First-principles data

compound; symmetry; system; method; remark; result
TiRuAl2; F-43m; zirconium incorporated on the titanium sublattice, site fraction 1/16; ωB97X; -; "computed widest gap near the Fermi level 5.019 eV; computed gap between filled and empty levels 5.019 eV"
ZrSe2I2; -; Hf substituting for Zr in a sheet, 25% Hf; TASK; -; electron affinity 4.03 eV
LaFAt2; R3m; -; LDA; -; hole mass (harmonic mean over directions) 0.516 m_e
ordered In0.5Ga0.5Se0.5Te0.5; P3m1; neutral selenium monovacancy (site 1 of 3), 36-atom supercell, referenced to the pure elements; LDA; doubtful: it includes the strain energy of another functional's geometry; formation energy 2.54 eV
ordered Sn0.5Ge0.25Si0.25; P21/m; (0 0 1) face, film thickness: 7.0 Å, termination: H; r2SCAN; -; ionization energy 4.78 eV
Nb2AlC MAX phase; P63/mmc; Bi substituting for Al, 1 in 8; r2SCAN+D3(BJ)-ATM; -; density of states within about 0.4 eV of the Fermi level 0.379 states/eV per atom
RbBi2Br7; P-1; (010) surface, 9.1 Å film; HSE06; doubtful: it includes the strain energy of another functional's geometry; surface energy 0.02 J/m2
La2Rh2Zn; C2/c; (001) surface, 11.5 Å film; PBEsol; -; density of states within about 0.2 eV of the Fermi level 0.649 states/eV per atom
Zr3Ir; I-42m; -; HSE06; doubtful: it includes the strain energy of another functional's geometry; formation energy -0.59 eV/atom
Ca2PtP; Amm2; (0 1 0) face, slab thickness = 4.3 Å; r2SCAN+SOC; -; work function 2.09 eV
Mo2Si3C5; Imm2; (010) surface, 22.9 Å film; r2SCAN+SOC; -; work function 5.17 eV
GaAl2As3; Pmn21; -; PBEsol; -; "longitudinal speed of sound in a polycrystal 5.468 km/s; transverse speed of sound in a polycrystal 3.092 km/s; elastic Debye temperature 360.1 K"
Ti5CuSb2; C2/c; neutral titanium monovacancy (15-fold site), 32-atom supercell, referenced to the pure elements; SOGGA; doubtful: it includes the strain energy of another functional's geometry; formation energy 2.44 eV
ScNbGe; P4/nmm; (0 0 1) face, slab thickness = 7.4 Å; HSE06; -; density of states within about 0.2 eV of the Fermi level 0.414 states/eV per atom
BiCoO3; Pnma; -; HSE06; -; volume 10.8 Å³/atom
ordered Mg0.5Cd0.5S0.5Se0.5; Pmc21; phosphorus incorporated on the sulfur sublattice, site fraction 1/8; r2SCAN; -; "lattice constant a 4.227 Å; lattice constant b 7.149 Å; lattice constant c 6.835 Å; mean distance from the doped site to its 4 nearest neighbours 2.550 Å; change in volume per atom 0.434 %"